Simulation summary

formula, space group, case, theory, remark, result
yttrium platinum germanide Y3Pt4Ge4, No. 12, -, PBEsol, -, density of states N(E) averaged over approximately E_F ± 0.4 eV 0.396 states/eV per atom
intermetallic Sc2Cu2In(1 0 0) surface, No. 127, film 7.1 angstroms in thickness, r²SCAN+D3(BJ)+SOC, -, surface energy γ 1.90 J m-2
Ti2Nb2CN3(0 1 0) surface, No. 12, film 7.6 angstroms in thickness, PBEsol, -, vacuum work function 3.45 eV
Al2S3 (aluminium sulphide), -, 2D slab, r2SCAN, -, E_vac − E_CBM 3.56 eV
intermetallic Ba3Mg2Al7, No. 12, -, HSE06, -, density of states N(E) averaged over approximately E_F ± 0.4 eV 0.380 states/eV per atom
MnGeCl4, No. 12, "2D slab, 2-layer slab", LDA, -, cleaving energy 0.22 J m-2
intermetallic SrAu2AgAl2, No. 164, -, TM, doubtful: it includes the strain energy of another functional's geometry, heat of formation -0.42 eV/atom
Gd2S3, Pnma, "(001) surface, 7.5 Å film", r2SCAN, -, IP 7.00 eV
Mg3Sc2Ru, P4/mmm, "Li substituting for Mg (next to 12 Mg), 1 in 27", r2SCAN, -, a-axis lattice constant 3.238 angstrom; unit cell dimension c 11.96 angstrom; average distance from the dopant site to its 12 nearest neighbors 3.132 angstrom; ΔV/V (per-atom volumes) -0.030 %
Ga4AlP3Sb2, Cm, -, PET-OMat-S (machine-learned potential), -, incompressibility 60 GPa
As10Te3, No. 166, "neutral native As interstitial (As_i), supercell of 52 atoms, under arsenic-rich conditions", optB88-vdW, doubtful: it includes the strain energy of another functional's geometry, formation energy E_f 2.69 eV
W2S3Te, No. 8, "2D slab, 3-layer slab", HISS, -, calculated E_gap 0.00 eV
NbGeAs(1 0 0) surface, No. 129, film 8.9 angstroms in thickness, PBEsol+DMFT, -, calculated E_gap 0.00 eV
intermetallic Ir4CuGa3(1 0 0) surface, No. 139, film 4.2 angstroms in thickness, r2SCAN, -, vacuum work function 5.03 eV
scandium hafnium oxide Sc3HfO6, No. 11, -, PBEsol, -, density of states N(E) averaged over approximately E_F ± 0.4 eV 0.172 states/eV per atom; shear modulus (VRH average) 93.63 GPa; modulus of elasticity (Hill average) 243.3 GPa; Poisson's ratio (Voigt–Reuss–Hill average) 0.299; longitudinal sound speed in the polycrystalline material 7.213 km s⁻¹; v_t (polycrystal) 3.861 km s⁻¹
YIr6Ge3Si, No. 187, "neutral Si-on-Ge antisite defect (Si_Ge), 33-atom host supercell", r2SCAN, -, mean radial displacement of the defect's first coordination shell (positive outward) -0.045 angstrom; largest displacement of a host atom 0.053 angstrom